Nb8Ru (space group I4/mmm) was studied in r²SCAN, where its D_calc equals 8.94 g/cm3, its energy above the lowest-energy combination of other phases equals -3 meV per atom, its cohesive energy equals 6.52 eV atom⁻¹ and its D(E_F) equals 0.91 per eV per atom.
Bi3Sb2Te2 (space group C2/m) was studied in r²SCAN+rVV10, where its D_calc equals 7.68 g/cm3, its energy above the lowest-energy combination of other phases equals 100 meV per atom, its cohesive energy equals 2.64 eV atom⁻¹ and its D(E_F) equals 0.25 per eV per atom.
Within r²SCAN, GdIrIn (space group P-62m) is found to have a D_calc of 11.93 g/cm3, an energy above the lowest-energy combination of other phases of -11 meV per atom, a cohesive energy of 5.28 eV atom⁻¹ and a D(E_F) of 0.65 per eV per atom.
B20 cobalt monosilicide was studied in r²SCAN, where its D_calc equals 6.86 g/cm3 and its D(E_F) equals 0.14 per eV per atom. Experimentally, it has a density of 6.58 g/cm³.